DFT results

NiRhLaCa (space group Amm2) by MACE-MPA-0 (machine-learned potential) => volume 23.2 Å^3/atom
SnAg2CaSe4 (space group I-4) by PET-OMat-S (machine-learned potential) => volume 30.4 Å^3/atom